Computed values

tetragonal Pb₄HfZr₃O₁₂ [I4mm]; SevenNet-0 (machine-learned potential) (remark: doubtful: the cell and its end members may not have kept one structure); mixing energy relative to PbHfO₃ and PbZrO₃ in the P4mm structure 0.718 meV/atom
tetragonal Pb₄Hf₃ZrO₁₂ [I4mm]; DFT (PBE) (remark: doubtful: it includes the strain energy of another functional's geometry); mixing energy relative to PbHfO₃ and PbZrO₃ in the P4mm structure 1.060 meV/atom